Calculated properties

amorphous In-Zn oxide (In:Zn = 5:1), O atom (bonded to 1 In and 2 Zn; 3.73 Å from the defect) at an O vacancy (charge 0; the missing O was bonded to 1 In and 2 Zn; nearest metals In at 1.7 Å, Zn at 1.7 Å, Zn at 2.6 Å, In at 3.5 Å and In at 3.6 Å) by DFT-r2SCAN (remark: not checked against measurements; a learned potential made the glass; with the core hole its sign may differ) => initial-state O 1s core-level shift (CLS) from the mean O binding energy in the defect-free film -0.39 eV, O 1s binding energy shift in the initial-state approximation, relative to the same atom without the defect 0.15 eV
gas-phase electron-impact dissociative ionization IrOF4 + e⁻ → F⁺ + IrOF3 + 2e⁻ by B2GP-PLYP-D3(BJ)//ωB97X-D3(BJ) (remark: not checked against measurements) => minimum energy thermochemically required for the reaction at 0 K 19.80 eV
gaseous CClBr, name: bromochloromethylene by ωB97X-D3(BJ) => ZPVE 0.108 eV
amorphous In-Ga-Zn oxide (In:Ga:Zn = 5:1:6), O atom (bonded to 1 In and 3 Zn; 3.23 Å from the defect) at an O vacancy (charge 0; the missing O was bonded to 2 In and 1 Ga; nearest metals Ga at 1.5 Å, In at 1.8 Å, Zn at 3.2 Å, In at 3.3 Å and Zn at 3.4 Å) by HSE06 on r2SCAN geometries (remark: such values missed their lab check; a learned potential made the glass; includes a lasting rearrangement of the glass) => ¹⁷O quadrupolar coupling constant C_Q 2.98 MHz